Relaxed structures from a DFT study of the reaction O-GeCl3* + Sb(SiMe3)3 → O-GeCl2(Sb(SiMe3)2)* + SiMe3Cl (ligand swap with a co-reactant; following O-H* + GeCl4 → O-GeCl3* + HCl; the grafted Ge is bonded to one O of the surface) on α-cristobalite SiO2(101) with 4.9 single silanols per nm²

They can include metastable forms and reference structures, such as a clean host or a free molecule. Learned potentials proposed many of the starting structures, and made any amorphous part.

A slab (C6Cl2GeH33O64SbSi34), relaxed in r2SCAN+rVV10 with the first 40 atoms held:
141
Lattice="12.8567 0 0 -2.0524 12.6918 0 0 0 30" pbc="T T F"
H 7.08 2.814 6
H 3.353 5.987 6
H -0.375 9.16 6
H 8.755 12.333 6
H 1.73 0.184 6.474
H 10.859 3.357 6.474
H 7.132 6.53 6.474
H 3.405 9.703 6.474
O 5.86 1.102 7.332
O 2.133 4.275 7.332
O 11.262 7.448 7.332
O 7.535 10.621 7.332
Si 6.589 2.542 7.355
Si 2.862 5.715 7.355
Si -0.866 8.888 7.355
Si 8.264 12.061 7.355
Si 2.254 0.294 7.843
O 9.266 0.518 7.774
Si 11.383 3.467 7.843
O 5.539 3.691 7.774
Si 7.656 6.64 7.843
O 1.812 6.864 7.774
Si 3.929 9.813 7.843
O 10.942 10.037 7.774
O 0 2.816 7.898
O 9.129 5.989 7.898
O 5.402 9.162 7.898
O 1.675 12.335 7.898
Si 5.232 0.017 8.345
O 2.383 1.84 8.29
Si 1.505 3.19 8.345
O 11.512 5.013 8.29
Si 10.634 6.363 8.345
O 7.785 8.186 8.29
Si 6.907 9.536 8.345
O 4.058 11.358 8.29
O 7.806 2.577 8.414
O 4.078 5.75 8.414
O 0.351 8.923 8.414
O 9.48 12.096 8.414
Si 10.778 11.24 8.848
Si 9.107 1.719 8.851
O 10.408 2.676 8.864
Si 5.377 4.893 8.854
O 6.681 5.847 8.864
Si 1.648 8.064 8.853
O 2.953 9.018 8.865
O -0.773 12.191 8.866
O 5.242 0.639 9.84
O 1.548 3.839 9.815
O 10.645 7 9.829
O 6.944 10.161 9.827
O 8.933 1.135 10.346
O 10.566 10.676 10.347
O 5.182 4.333 10.357
O 1.43 7.499 10.351
O 0.11 2.133 11.197
Si 0.872 3.562 11.245
Si 4.616 0.386 11.306
O 9.198 5.354 11.27
Si 9.996 6.762 11.285
O 5.466 8.528 11.274
Si 6.285 9.925 11.274
O 1.792 11.65 11.278
O -0.169 4.749 11.575
O 8.998 7.979 11.641
O 5.288 11.153 11.588
O 3.596 1.583 11.681
Si 9.425 1.36 11.873
Si 5.674 4.531 11.888
Si 1.932 7.654 11.882
Si 11.084 10.869 11.866
O -0.312 10.209 12.049
O 10.898 0.745 12.118
O 7.139 3.896 12.105
O 3.411 7.04 12.053
O 9.54 2.928 12.231
O 5.791 6.091 12.293
O 2.043 9.208 12.323
O -1.626 12.428 12.269
O 5.789 0.401 12.422
Si 12.446 1.115 12.353
O 2.024 3.583 12.375
Si 8.678 4.286 12.379
O 11.176 6.748 12.393
Si 4.937 7.459 12.379
O 7.447 9.937 12.394
Si 1.222 10.596 12.368
Si -0.377 5.858 12.738
O 8.379 0.59 12.834
Si 3.353 2.756 12.776
O 4.629 3.744 12.841
O 0.906 6.84 12.834
Si 8.781 9.112 12.783
Si 5.081 12.252 12.754
O 10.052 10.111 12.851
O -0.188 1.838 13.802
O 1.397 11.319 13.8
O 8.832 4.906 13.871
O 5.172 8.056 13.871
O -0.694 5.094 14.144
H 4.917 8.968 14.059
O 4.929 11.403 14.131
H 0.708 1.774 14.165
O 2.973 2.146 14.235
H -0.454 4.159 14.184
H 9.732 5.068 14.18
O 8.635 8.469 14.262
H 7.849 7.935 14.417
H 11.309 8.601 14.539
H 3.637 1.636 14.717
H 4.48 11.819 14.876
H 0.034 8.148 15.208
C -1.041 8.168 15.401
H 11.484 7.13 15.495
Ge 1.33 11.219 15.547
Cl 4.771 0.185 16.084
Cl 2.522 9.48 16.059
Sb -1.046 11.618 16.465
H 8.989 9.37 16.585
Si -1.439 9.081 16.97
C 9.603 9.003 17.407
H 9.324 7.96 17.588
H 2.875 1.799 18.023
H 0.654 8.484 18.181
H 9.37 9.574 18.309
H 1.171 2.048 18.41
C -0.415 8.403 18.381
H -0.653 7.339 18.485
C 2.083 1.537 18.726
H 2.2 11.805 18.774
Si -0.22 12.379 18.817
H -0.633 8.886 19.334
H 1.258 10.461 19.428
C 1.347 11.547 19.404
H 2.364 1.926 19.709
H 10.288 12.463 19.651
H 11.033 10.912 20.046
C -1.642 11.986 19.973
H 1.568 11.891 20.419
H -1.411 12.354 20.978

A slab (C6Cl2GeH33O64SbSi34), relaxed in r2SCAN+rVV10 with the first 40 atoms held:
141
Lattice="12.8567 0 0 -2.0524 12.6918 0 0 0 30" pbc="T T F"
H 7.08 2.814 6
H 3.353 5.987 6
H -0.375 9.16 6
H 8.755 12.333 6
H 1.73 0.184 6.474
H 10.859 3.357 6.474
H 7.132 6.53 6.474
H 3.405 9.703 6.474
O 5.86 1.102 7.332
O 2.133 4.275 7.332
O 11.262 7.448 7.332
O 7.535 10.621 7.332
Si 6.589 2.542 7.355
Si 2.862 5.715 7.355
Si -0.866 8.888 7.355
Si 8.264 12.061 7.355
Si 2.254 0.294 7.843
O 9.266 0.518 7.774
Si 11.383 3.467 7.843
O 5.539 3.691 7.774
Si 7.656 6.64 7.843
O 1.812 6.864 7.774
Si 3.929 9.813 7.843
O 10.942 10.037 7.774
O 0 2.816 7.898
O 9.129 5.989 7.898
O 5.402 9.162 7.898
O 1.675 12.335 7.898
Si 5.232 0.017 8.345
O 2.383 1.84 8.29
Si 1.505 3.19 8.345
O 11.512 5.013 8.29
Si 10.634 6.363 8.345
O 7.785 8.186 8.29
Si 6.907 9.536 8.345
O 4.058 11.358 8.29
O 7.806 2.577 8.414
O 4.078 5.75 8.414
O 0.351 8.923 8.414
O 9.48 12.096 8.414
Si 9.107 1.721 8.854
O 10.409 2.676 8.864
Si 5.374 4.894 8.851
O 6.681 5.844 8.865
Si 1.651 8.065 8.851
O 2.953 9.021 8.864
Si 10.777 11.238 8.852
O -0.773 12.189 8.866
O 5.248 0.636 9.841
O 1.532 3.831 9.821
O 10.676 6.982 9.834
O 6.946 10.171 9.821
O 1.459 7.495 10.348
O 8.923 1.166 10.36
O 5.144 4.342 10.35
O 10.559 10.669 10.351
O 0.129 2.118 11.232
Si 4.612 0.385 11.303
Si 0.877 3.556 11.264
O 9.207 5.341 11.276
Si 10.035 6.732 11.289
O 5.497 8.501 11.252
Si 6.288 9.915 11.263
O 1.765 11.662 11.266
O -0.164 4.739 11.609
O 9.031 7.955 11.618
O 5.275 11.122 11.593
O 3.607 1.59 11.679
Si 9.41 1.362 11.894
Si 5.674 4.516 11.869
Si 1.956 7.673 11.878
Si 11.073 10.845 11.875
O 7.137 3.861 12.008
O -0.318 10.194 12.049
O 10.886 0.747 12.109
O 3.435 7.06 12.08
O 9.51 2.917 12.319
O 5.816 6.073 12.297
O 2.065 9.232 12.299
O -1.656 12.4 12.291
O 5.78 0.374 12.425
Si 12.434 1.1 12.373
O 2.046 3.587 12.375
Si 8.653 4.284 12.378
O 11.189 6.708 12.418
Si 4.973 7.448 12.374
O 7.458 9.93 12.376
Si 1.214 10.601 12.358
O 8.371 0.559 12.835
Si 3.366 2.756 12.782
O 4.649 3.738 12.848
Si -0.331 5.857 12.776
O 0.92 6.881 12.825
Si 8.772 9.073 12.757
Si 5.071 12.226 12.757
O 10.052 10.058 12.862
O -0.242 1.8 13.833
O 1.384 11.32 13.793
O 8.803 4.89 13.873
O 5.259 8.073 13.854
H 8.729 5.84 14.013
H 4.906 8.95 14.056
O 4.922 11.375 14.134
H 0.658 1.838 14.184
O 2.993 2.14 14.238
H 12.115 4.232 14.242
O -0.441 5.147 14.225
O 8.503 8.336 14.188
H 7.562 8.267 14.403
H 11.301 8.656 14.505
H 3.655 1.624 14.715
H 4.465 11.789 14.876
H -0.018 8.108 15.194
H 11.382 7.151 15.424
C -1.094 8.175 15.367
Ge 1.318 11.198 15.538
Cl 2.495 9.437 16.022
Cl 4.776 0.144 16.092
H 8.96 9.413 16.545
Sb -1.045 11.61 16.479
Si 11.38 9.072 16.947
C 9.559 9.019 17.366
H 9.259 7.978 17.523
H 2.926 1.74 18.084
H 0.598 8.421 18.154
H 9.324 9.578 18.274
H -0.73 7.297 18.444
C -0.472 8.357 18.353
H 1.227 2.004 18.479
C 2.132 1.475 18.783
H 2.214 11.711 18.771
Si -0.196 12.32 18.839
H -0.681 8.833 19.312
H 1.257 10.369 19.406
C 1.362 11.454 19.401
H 10.319 12.429 19.69
H 2.42 1.84 19.774
H 11.034 10.853 20.04
C -1.619 11.924 19.994
H 1.594 11.776 20.421
H -1.375 12.26 21.006

A slab (C6Cl2GeH33O64SbSi34), relaxed in r2SCAN+rVV10 with the first 40 atoms held:
141
Lattice="12.8567 0 0 -2.0524 12.6918 0 0 0 30" pbc="T T F"
H 7.08 2.814 6
H 3.353 5.987 6
H -0.375 9.16 6
H 8.755 12.333 6
H 1.73 0.184 6.474
H 10.859 3.357 6.474
H 7.132 6.53 6.474
H 3.405 9.703 6.474
O 5.86 1.102 7.332
O 2.133 4.275 7.332
O 11.262 7.448 7.332
O 7.535 10.621 7.332
Si 6.589 2.542 7.355
Si 2.862 5.715 7.355
Si -0.866 8.888 7.355
Si 8.264 12.061 7.355
Si 2.254 0.294 7.843
O 9.266 0.518 7.774
Si 11.383 3.467 7.843
O 5.539 3.691 7.774
Si 7.656 6.64 7.843
O 1.812 6.864 7.774
Si 3.929 9.813 7.843
O 10.942 10.037 7.774
O 0 2.816 7.898
O 9.129 5.989 7.898
O 5.402 9.162 7.898
O 1.675 12.335 7.898
Si 5.232 0.017 8.345
O 2.383 1.84 8.29
Si 1.505 3.19 8.345
O 11.512 5.013 8.29
Si 10.634 6.363 8.345
O 7.785 8.186 8.29
Si 6.907 9.536 8.345
O 4.058 11.358 8.29
O 7.806 2.577 8.414
O 4.078 5.75 8.414
O 0.351 8.923 8.414
O 9.48 12.096 8.414
Si 10.775 11.24 8.847
Si 9.109 1.722 8.85
O 10.409 2.679 8.862
Si 5.377 4.891 8.853
O 6.679 5.847 8.864
Si 1.649 8.063 8.856
O 2.952 9.019 8.865
O -0.772 12.186 8.867
O 5.245 0.621 9.846
O 1.541 3.845 9.814
O 10.689 7.012 9.816
O 6.907 10.163 9.834
O 5.188 4.296 10.344
O 10.516 10.683 10.34
O 8.951 1.161 10.354
O 1.451 7.489 10.356
O 0.171 2.101 11.207
O 9.203 5.335 11.18
Si 10.005 6.74 11.243
Si 4.626 0.375 11.317
Si 0.893 3.552 11.254
O 5.459 8.525 11.287
Si 6.262 9.932 11.296
O 1.778 11.653 11.31
O -0.175 4.712 11.605
O 8.989 7.946 11.572
O 3.605 1.58 11.673
O 5.282 11.156 11.668
Si 9.445 1.389 11.88
Si 5.681 4.513 11.872
Si 1.925 7.653 11.897
Si 11.048 10.839 11.857
O -0.346 10.176 11.965
O 10.918 0.776 12.13
O 7.159 3.906 12.105
O 3.402 7.05 12.116
O 5.797 6.082 12.223
O 9.568 2.958 12.254
Si 8.697 4.312 12.337
O 2.005 9.208 12.33
O -1.652 12.386 12.305
O 5.788 0.392 12.438
Si 12.474 1.106 12.369
O 2.061 3.608 12.367
O 11.152 6.721 12.383
Si 4.942 7.444 12.386
O 7.446 9.913 12.399
Si 1.166 10.586 12.36
Si -0.393 5.845 12.743
Si 8.761 9.045 12.737
O 8.394 0.636 12.832
Si 3.368 2.745 12.773
O 4.652 3.727 12.842
O 0.887 6.827 12.832
O 10.023 10.055 12.836
Si 5.102 12.292 12.821
O -0.138 1.845 13.806
O 8.909 5.047 13.785
O 1.245 11.269 13.829
O 5.108 8.043 13.882
H 0.778 1.837 14.126
H 9.809 4.993 14.135
O 8.476 8.277 14.146
O 2.949 2.123 14.216
H -0.466 4.183 14.23
O -0.738 5.108 14.16
H 8.661 7.329 14.164
H 6.001 8.239 14.188
O 5.06 11.685 14.31
H 3.44 1.394 14.609
H 4.388 11.041 14.566
H 9.628 11.592 14.989
Ge 1.046 10.564 15.448
Sb -0.889 8.862 15.706
Cl 3.001 9.656 15.793
H -1.942 12.505 15.784
C 10.02 11.905 15.958
H 0.865 5.71 16.125
H 2.221 6.825 16.31
H 8.39 9.101 16.403
H 9.272 12.551 16.428
Cl 1.095 12.406 16.616
C 1.407 6.328 16.842
Si 10.378 10.439 17.056
C 8.83 9.431 17.344
H 1.849 5.673 17.599
Si 0.262 7.559 17.652
H 11.104 6.089 17.791
H 8.095 10.053 17.865
H 9.02 8.552 17.963
H 2.024 9.131 18.44
C 11.701 6.67 18.497
H -0.825 11.493 18.607
C 11.07 10.989 18.705
C 1.178 8.614 18.894
H 11.036 7.366 19.013
H -0.758 5.976 19.244
H 10.365 11.69 19.163
H 0.533 9.359 19.361
H 11.187 10.146 19.389
H 1.569 7.965 19.685

A slab (C6Cl2GeH33O64SbSi34), relaxed in r2SCAN+rVV10 with the first 40 atoms held:
141
Lattice="12.8567 0 0 -2.0524 12.6918 0 0 0 30" pbc="T T F"
H 7.08 2.814 6
H 3.353 5.987 6
H -0.375 9.16 6
H 8.755 12.333 6
H 1.73 0.184 6.474
H 10.859 3.357 6.474
H 7.132 6.53 6.474
H 3.405 9.703 6.474
O 5.86 1.102 7.332
O 2.133 4.275 7.332
O 11.262 7.448 7.332
O 7.535 10.621 7.332
Si 6.589 2.542 7.355
Si 2.862 5.715 7.355
Si -0.866 8.888 7.355
Si 8.264 12.061 7.355
Si 2.254 0.294 7.843
O 9.266 0.518 7.774
Si 11.383 3.467 7.843
O 5.539 3.691 7.774
Si 7.656 6.64 7.843
O 1.812 6.864 7.774
Si 3.929 9.813 7.843
O 10.942 10.037 7.774
O 0 2.816 7.898
O 9.129 5.989 7.898
O 5.402 9.162 7.898
O 1.675 12.335 7.898
Si 5.232 0.017 8.345
O 2.383 1.84 8.29
Si 1.505 3.19 8.345
O 11.512 5.013 8.29
Si 10.634 6.363 8.345
O 7.785 8.186 8.29
Si 6.907 9.536 8.345
O 4.058 11.358 8.29
O 7.806 2.577 8.414
O 4.078 5.75 8.414
O 0.351 8.923 8.414
O 9.48 12.096 8.414
Si 10.774 11.24 8.84
Si 9.109 1.718 8.853
O 10.408 2.677 8.863
Si 5.377 4.892 8.853
O 6.68 5.847 8.865
Si 1.649 8.066 8.854
O 2.953 9.02 8.865
O -0.771 12.186 8.867
O 1.545 3.848 9.813
O 10.648 7.004 9.827
O 6.935 10.164 9.83
O 5.258 0.614 9.851
O 5.186 4.312 10.35
O 10.508 10.666 10.321
O 8.956 1.131 10.351
O 1.447 7.504 10.354
O 0.217 2.065 11.188
Si 4.666 0.351 11.328
Si 0.911 3.529 11.254
O 9.271 5.297 11.258
Si 10.03 6.725 11.29
O 5.531 8.498 11.294
Si 6.329 9.907 11.298
O 1.867 11.607 11.345
O -0.171 4.661 11.635
O 3.63 1.535 11.698
O 8.996 7.899 11.684
O 5.313 11.106 11.67
O -0.283 10.136 11.842
Si 11.107 10.803 11.81
Si 9.486 1.331 11.871
Si 5.715 4.489 11.872
Si 1.966 7.623 11.884
O 7.185 3.854 12.049
O 3.457 7.032 12.026
O 10.968 0.726 12.087
Si 12.523 1.057 12.337
O 9.586 2.891 12.259
O 5.83 6.046 12.281
O -1.583 12.348 12.266
O 5.844 0.387 12.441
O 2.091 3.58 12.356
Si 8.717 4.249 12.367
O 11.229 6.733 12.375
Si 4.987 7.415 12.374
O 2.049 9.168 12.378
O 7.516 9.918 12.392
Si 1.191 10.538 12.352
O 8.467 0.539 12.841
Si 3.397 2.729 12.768
O 4.69 3.691 12.84
Si -0.349 5.823 12.754
O 0.97 6.754 12.811
Si 8.827 9.061 12.804
O 10.129 10.02 12.822
Si 5.137 12.248 12.808
O -0.094 1.773 13.788
O 1.147 11.235 13.822
O 8.819 4.889 13.853
O 5.223 7.975 13.883
H 0.82 1.77 14.111
H 4.928 8.865 14.102
O 2.986 2.124 14.226
O -0.7 5.141 14.19
H 9.7 5.085 14.191
H -0.402 4.234 14.319
O 8.683 8.477 14.305
O 5.015 11.569 14.277
H 7.894 7.956 14.486
H 3.538 1.447 14.625
H 9.645 11.443 14.578
H 4.147 11.381 14.651
Cl -0.295 8.749 15.138
H 11.238 0.35 15.178
Ge 0.734 10.621 15.434
C 9.172 11.975 15.403
H 8.128 11.646 15.453
Cl 2.757 10.058 16.114
H 10.223 9.159 16.826
Si 9.994 11.623 17.03
Sb -0.348 12.4 16.974
H 8.687 9.633 17.545
C 9.761 9.844 17.538
H 11.469 1.136 18.026
H 1.225 8.921 18.238
C 11.339 0.093 18.321
H 8.211 12.598 18.395
H 10.152 9.637 18.535
H -0.504 8.871 18.582
H 2.865 11.537 18.693
C 0.453 9.26 18.93
Si 0.448 11.12 19.112
H 9.717 12.653 19.314
C 2.165 11.748 19.502
H 4.216 0.133 19.68
H 0.664 8.815 19.908
H -1.705 11.165 20.374
H 2.538 11.256 20.406
C -0.717 11.611 20.495
H 1.214 0.001 20.574
H -0.306 11.253 21.444
